{"formula": "TiW", "sg": "Cmme", "xc": "PW91", "density of states within about 0.2 eV of the Fermi level [states/eV per atom]": 1.397, "mean Fermi velocity [10⁵ m/s]": 2.892}
{"formula": "CoPt₂PdSi₄", "sg": "Pm", "case": "+2% biaxial strain in the (100) plane", "xc": "r²SCAN", "density of states within about 0.2 eV of the Fermi level [states/eV per atom]": 0.301}